crystal  case  method  remark  result
CH3C(CH)NC(CH3)(O)NC(CH2)CH2* → CH3C(CH)NC(CH3)O* + CH2C(CH2)N* on Cu(111)  -  RPBE//rev-vdW-DF2  -  transition-state energy relative to the adsorbed reactant 0.21 eV
SiClF* → SiCl* + F* on Si-terminated C54-TiSi2(111) (17.6 preadsorbed Si/nm²)  simulation cell of 1.36 nm² in the surface plane  r²SCAN+rVV10//rev-vdW-DF2  the same calculation in rev-vdW-DF2 missed its lab check on clean surfaces' barriers; the surface itself rearranges; the layer rearranges into a lower form than its reference; the layer has a lower arrangement that the search missed; the search may have missed a lower arrangement of the layer  transition-state energy relative to the adsorbed reactant 1.12 eV
loss of one H atom from adsorbed AlH(CH3)2Br to the surface, forming Al(CH3)2Br* and H*, on Al-terminated Al3Ta(110)  -  rev-vdW-DF2  this method missed its lab check  transition-state energy relative to the adsorbed reactant 0.35 eV
the reaction Al(CH3)F* → AlF* + CH3* on Rh(111)  -  optB88-vdW//rev-vdW-DF2  the same calculation in rev-vdW-DF2 missed its lab check  transition-state energy relative to the adsorbed reactant 0.02 eV
the reaction CH3C(CH2)CH3* → CH3C(CH)CH3* + H* on Si-terminated hexagonal MoSi2(10-11)  -  rev-vdW-DF2  this method missed its lab check  transition-state energy relative to the adsorbed reactant 0.69 eV; TS energy vs. gas-phase reactant -0.63 eV
reaction Ru(PhEt)(chd)* → Ru(cyclo[C(CHCH3)CHCHCHCHCH])(chd)* + H* on Ru(0001) precovered with 0.6 PhEt per nm²  1.59 nm² cell, PhEt: ethylbenzene, chd: 1,3-cyclohexadiene  optB88-vdW//rev-vdW-DF2  the same calculation in rev-vdW-DF2 missed its lab check on clean surfaces' barriers  transition-state energy relative to the adsorbed reactant 0.39 eV; change in transition-state energy from the clean surface, with both energies relative to the gas 0.25 eV
the reaction Ir(cyclo[CH2CHCHCHCHCH])* → Ir* + cyclo[CH2CHCHCHCHCH]* on Ir(111)  -  r²SCAN+rVV10//rev-vdW-DF2  the same calculation in rev-vdW-DF2 missed its lab check  transition-state energy relative to the adsorbed reactant 0.62 eV
formation of AlF* and CH3CH(CH2)CH3* from Al(CH3CH(CH2)CH3)F* on the Al3Ti(110) surface terminated by aluminum  -  rev-vdW-DF2  this method missed its lab check; the top lies below the separated reactants or products  transition-state energy relative to the adsorbed reactant 0.48 eV
loss of one H atom from adsorbed CHCHCHCHCC to the Mo(110) surface, leaving CHCCHCHCC* and H*  -  r²SCAN+rVV10//rev-vdW-DF2  the same calculation in rev-vdW-DF2 missed its lab check  transition-state energy relative to the adsorbed reactant 0.22 eV
reaction Ti(N(CH3)2)3(Cp)* → Ti(CH3NCH2)(N(CH3)2)2(Cp)* + H* on Si-terminated TiSi(210) (axes b < c < a)  -  RPBE//rev-vdW-DF2  the reactant is unbound in this method, so this means little  transition-state energy relative to the adsorbed reactant 1.25 eV
decomposition of chemisorbed or physisorbed AlClF2 to surface-bound AlClF and F on Al/Co-terminated CoAl(110)  -  RPBE//rev-vdW-DF2  -  transition-state energy relative to the adsorbed reactant 0.69 eV; TS energy vs. gas-phase reactant -0.47 eV
NH3* → NH2* + H* on the Mo/N-terminated β-Mo2N(001) surface  -  optB88-vdW//rev-vdW-DF2  the same calculation in rev-vdW-DF2 missed its lab check; the program warned about an electronic state  transition-state energy relative to the adsorbed reactant 1.15 eV
CH2OH* dissociation into CH2* and OH* on the Al/Sc-terminated Al3Sc(111) surface  -  RPBE//rev-vdW-DF2  -  transition-state energy relative to the adsorbed reactant 0.62 eV
reaction CoCl* → Co* + Cl* on Co/Si-terminated CoSi(100) precovered with 15.4 Si per nm²  simulation cell of 1.17 nm² in the surface plane  optB88-vdW//rev-vdW-DF2  the same calculation in rev-vdW-DF2 missed its lab check on clean surfaces' barriers; the surface itself rearranges; the layer rearranges into a higher form than its reference, and a lower one may exist; the top lies below the separated reactants or products  transition-state energy relative to the adsorbed reactant -0.06 eV; reverse activation barrier from the separately adsorbed products 1.22 eV; change in transition-state energy from the clean surface, with both energies relative to the gas -1.27 eV
surface reaction SiHI* → SiH* + I* on the Si-terminated PtSi(011) surface (axes b < a < c)  -  rev-vdW-DF2  this method missed its lab check  transition-state energy relative to the adsorbed reactant 0.18 eV
the reaction Pt(acac)* → Pt* + acac* on Pt(111)  acac: acetylacetonate  RPBE//rev-vdW-DF2  -  transition-state energy relative to the adsorbed reactant 1.49 eV
loss of one H atom from adsorbed CH3CH2CHC to the Ni(111) surface, leaving CH3CHCHC* and H*  -  r²SCAN+rVV10//rev-vdW-DF2  the same calculation in rev-vdW-DF2 missed its lab check  transition-state energy relative to the adsorbed reactant 0.84 eV
the reaction CH3C(CH2)CH3* → CH3C(CH)CH3* + H* on W(110)  -  RPBE//rev-vdW-DF2  -  transition-state energy relative to the adsorbed reactant 0.47 eV; TS energy vs. gas-phase reactant -0.03 eV
loss of one F atom from adsorbed MoF5 to the surface, forming MoF4* and F*, on Si-terminated Mo3Si(110)  -  rev-vdW-DF2  this method missed its lab check; further bonds break past the saddle  transition-state energy relative to the adsorbed reactant 0.21 eV; TS energy vs. gas-phase reactant -2.69 eV
dissociation of adsorbed Ni(CO) into adsorbed Ni and adsorbed CO on the mixed Al/Ni-terminated NiAl(110) surface  -  RPBE//rev-vdW-DF2  -  transition-state energy relative to the adsorbed reactant 0.85 eV
formation of adsorbed EtCp and SiH3 from adsorbed cyclo[C(CH2CH3)(SiH3)CHCHCHCH] on nickel-terminated delta-Ni2Si(100) (axis convention b < a < c)  -  RPBE//rev-vdW-DF2  it probably has a faster way to split  transition-state energy relative to the adsorbed reactant 1.25 eV; TS energy vs. gas-phase reactant -0.19 eV
SiHCl(ads) → SiH(ads) + Cl(ads) on HfSi(210) (Si termination, b < c < a setting)  -  r²SCAN+rVV10//rev-vdW-DF2  the same calculation in rev-vdW-DF2 missed its lab check  transition-state energy relative to the adsorbed reactant 0.13 eV
the reaction CH3CH2CH2* → CH3CHCH2* + H* on N/Ti-terminated TiN(100)  -  rev-vdW-DF2  this method missed its lab check  transition-state energy relative to the adsorbed reactant 1.07 eV
loss of one H atom from adsorbed CH2CH to the surface, forming C2H2* and H*, on Si-terminated CoSi2(111)  -  r²SCAN+rVV10//rev-vdW-DF2  the same calculation in rev-vdW-DF2 missed its lab check  transition-state energy relative to the adsorbed reactant 0.98 eV